{"formula": "In2AlNP2", "sg": "Imm2", "xc": "DFT-PBEsol", "bulk modulus [GPa]": 91}